formula  symmetry  method  result
Ni2RuPtAl4  R-3m, #166  DFT-r2SCAN  E_f -0.77 eV per atom
La6As2PS3  C2/m, #12  r2SCAN+rVV10  bulk modulus 80 GPa
In6MoO12  R-3, #148  r2SCAN shifted to the HSE06 gap  long-wavelength index of refraction 2.21; optical dielectric constant 4.87; refractive index at 589 nm 2.31; Δn(λ → ∞) 0.063; birefringence at 589 nm 0.076; Abbe coefficient 14
ZrAuB  Cmcm, #63  DFT-r2SCAN  Im ε_inter at ħω = 0.5 eV 25; Im ε_inter at ħω = 0.75 eV 19; Im ε_inter at ħω = 1 eV 22; Im ε_inter at ħω = 1.25 eV 21; Im ε_inter at ħω = 1.5 eV 21; Im ε_inter at ħω = 2 eV 18
Sb3AsS6  Pmc21  r2SCAN+rVV10  rigidity modulus 16.5 GPa; Young's modulus E 41.4 GPa; transverse contraction ratio 0.25; D_calc 4.38 g/cc; K 24.1 GPa; universal anisotropy index A^U 1.9
Mg2Pd3  C2/m, #12  DFT-r2SCAN  R(450 nm) 57 %; R(550 nm) 63 %; R(633 nm) 65 %; R(650 nm) 65 %
Sr4Pt2Ga3  C2/m, #12  DFT-r2SCAN  elastic constant C11 54.6 GPa; elastic constant C12 36.5 GPa; elastic constant C13 25.0 GPa; elastic constant C22 83.3 GPa; elastic constant C23 30.4 GPa; elastic constant C33 62.3 GPa
C6H7NO3S  Pca21, #29  r2SCAN+rVV10  2p orbital population per N atom (occupied states) 4.0; centre of gravity of the occupied N 2p states with respect to the top of the valence band -6.83 eV; 3p orbital population per S atom (occupied states) 1.5; centre of gravity of the occupied S 3p states with respect to the top of the valence band -6.10 eV
BaLa2Ag3  P4/mmm, #123  DFT-r2SCAN  C_abs/V of a small sphere in water (400–700 nm) 27 μm²/μm³; C_abs/V of a small sphere in water (700–1350 nm) 10 μm²/μm³
Rb2Co3S4  Ibam, #72  r2SCAN shifted to the HSE06 gap  refractive index along the a axis at 589 nm 2.66; nb(589 nm) 2.57; refractive index along the c axis at 589 nm 2.14
ScCu3Zn2  P63/mmc, #194  DFT-r2SCAN  E_f -0.21 eV per atom
LaRu2In2B  P4/mmm, #123  DFT-r2SCAN  mean La Bader volume 22.8 Å3; mean Ru Bader volume 18.6 Å3; mean In Bader volume 21.1 Å3; mean B Bader volume 10.2 Å3
KTlB2Br8  R-3, #148  r2SCAN+rVV10  average electron effective mass 2.20 m₀
Ni6IrPd  P4/mmm, #123  DFT-r2SCAN  elastic constant C11 306 GPa; elastic constant C12 174 GPa; elastic constant C13 181 GPa; elastic constant C33 309 GPa; elastic constant C44 135 GPa; elastic constant C66 140 GPa
RaSrCuO3  C2/m, #12  r2SCAN+U  atomic volume 16.4 Å3/atom
C13H19NO6  P21  r2SCAN+rVV10  atomic volume 8.8 Å3/atom
Ti6Co2Ir  Immm, #71  DFT-r2SCAN  E_f -0.38 eV per atom
Gd2Ni3Si5  Ibam, #72  DFT-r2SCAN  mean Gd Bader volume 16.0 Å3; mean Ni Bader volume 14.2 Å3; mean Si Bader volume 15.2 Å3
YScOSe2  P4/nmm, #129  r2SCAN shifted to the HSE06 gap  long-wavelength index of refraction 2.68; optical dielectric constant 7.19; refractive index at 589 nm 2.94; Δn(λ → ∞) 0.125; birefringence at 589 nm 0.255; lowest photon energy with direct absorption coefficient α_dir ≥ 1 μm⁻¹ 1.62 eV
MgRh6Zn5  Immm, #71  DFT-r2SCAN  CIE L* 74; colour parameter a* 0.00; CIE b* -5; CIELAB chroma C* 5
MgCoFe2Ti3(PO4)6  P1, #1  r2SCAN+U  main component Vzz of the EFG tensor at Mg -1.35 ×10²¹ V/m²; electric field gradient asymmetry η at the magnesium nucleus 0.55; absolute value of eQV_zz/h at the magnesium nucleus 6.49 MHz; highest Mg NQR frequency 1.85 MHz; main component Vzz of the EFG tensor at Co 8.65 ×10²¹ V/m²; electric field gradient asymmetry η at the cobalt nucleus 0.70
La2Pt4AgSb3  P-4m2  DFT-r2SCAN  optical dielectric constant (real part, 633 nm) 4.3; imaginary part of the dielectric function at 633 nm 15
Ca2AuAl7  P4mm  DFT-r2SCAN  resistivity–mean free path product along the worst axis 132 ×10⁻¹⁶ Ω m²
LaMgAuSn  F-43m, #216  DFT-r2SCAN  calculated band-gap energy 0.00 eV